DFT results

formula, theory, remark, log10 k_fwd (s⁻¹) at 200 °C, log10 k_fwd (s⁻¹) at 300 °C, log10 k_fwd (s⁻¹) at 400 °C
Cl abstraction from SiCl₃N(C(CH₃)(NCH₃))(CH₃)* by the Si-terminated CoSi₂(111) surface to give SiCl₂N(C(CH₃)(NCH₃))(CH₃)* and Cl*, harmonic transition-state theory on r2SCAN+rVV10//rev-vdW-DF2, "the same calculation in rev-vdW-DF2 missed its lab check on barriers; a lower, chelated state may have been missed; the saddle is mainly another motion than the bond's breaking", 3.1, 4.9, 6.2